Within r2SCAN on r2SCAN+rVV10 geometries, intact adsorbed PEt3 on α-cristobalite SiO2(101) with 4.9 single silanols per nm² (coverage 0.61 per nm²) is found to have a vacuum-level shift upon adsorption (vs. the adsorbate-free surface) of -0.50 eV.